Simulation summary

Calculations on monoclinic La2Mg3Cu2Al in Cm, No. 8 with r2SCAN yield an electrons per atom (filled shells, Al 3p) of 2.7 and a band centre from the Fermi level (filled shells, Al 3p) of -2.23 eV.
With r2SCAN, we obtain for tetragonal V2Mo in I4/mmm, No. 139 a resistivity times mean free path along worst axis of 6.55 ×10⁻¹⁶ Ω m².
With r2SCAN, we obtain for the Mössbauer hyperfine parameters of 121Sb in orthorhombic FeCm2SbO7 in Imma, No. 74 an isomer shift against InSb (Sb) of 7.70 mm/s, a quadrupole coupling (Sb) of -5.54 mm/s, a field gradient Vzz (Sb) of 12.6 ×10²¹ V/m² and a field gradient's asymmetry (Sb) of 0.31.
With r2SCAN, we obtain for monoclinic Bi3OsO7 in P2_1, No. 4 an electrons per atom (filled shells, Bi 6s) of 1.8, a band centre from the valence band top (filled shells, Bi 6s) of -9.32 eV, an electrons per atom (filled shells, Bi 6p) of 1.3, a band centre from the valence band top (filled shells, Bi 6p) of -4.91 eV, an electrons per atom (filled shells, Os 5d) of 5.3 and a band centre from the valence band top (filled shells, Os 5d) of -4.45 eV.
With r2SCAN, we obtain for Sc6HfIn5 in Immm a volume of 22.5 Å³/atom.
Calculations on tetragonal Pd2Ge in I4/mmm, No. 139 with r2SCAN yield a colour CIELAB (L*) of 81, a colour CIELAB (a*) of -1, a colour CIELAB (b*) of 13 and a colour CIELAB (C*) of 13.
With r2SCAN, we obtain for cubic Tb4RhIn in F-43m, No. 216 an interband ε2 (3 eV) of 13 and an interband ε2 (5 eV) of 7.1.
Calculations on orthorhombic Hf3Co2Ni in Cmmm, No. 65 with r2SCAN yield a quadrupole coupling size (Ni) of 1.75 MHz and a highest NQR line (Ni) of 0.874 MHz.